Computed values

Q: What does r2SCAN+U give for KMn₂O₄ (P1, #1)?
A: The calculated direct band gap is 0.90 eV.

Q: What does HSE06+D3 give for LaBiO2I2 (P4mm)?
A: The calculated direct band gap is 2.81 eV, the theoretical density is 7.32 g cm⁻³ and the energy relative to competing phases is 18 meV atom⁻¹.